DFT results

When TeO3 (P4_12_12) is calculated with r2SCAN, the net magnetization is 0.00 μB per atom.
When zirconium niobium manganese silicide (ZrNb3Mn4Si4) (Pm) is calculated with r2SCAN (remark: the magnetic order is undecided), the net magnetization is 0.00 μB per atom.
We ran r2SCAN on iron aluminum carbide (Fe2AlC) (P6_3/mmc) and found that its net magnetization is 0.00 μB per atom.
We ran r2SCAN+rVV10 on intermetallic LaPdBi2 (P4/nmm) and found that its net magnetization is 0.00 μB per atom.
When intermetallic YAuZn4 (P-6m2) is calculated with r2SCAN, the net magnetization is 0.00 μB per atom.
We ran r2SCAN+rVV10 on CrSeBr (F-43m) and found that its net magnetization is 0.00 μB per atom.
When magnesium scandium telluride (Mg2Sc2Te5) (C2/c) is calculated with r2SCAN+rVV10, the net magnetization is 0.00 μB per atom.
When As6F6 (R-3m) is calculated with r2SCAN+rVV10, the net magnetization is 0.00 μB per atom.